Calculated properties

Pb2HfSnO6 in P4/mmm
functional: PBEsol
m_e*: 0.29 m₀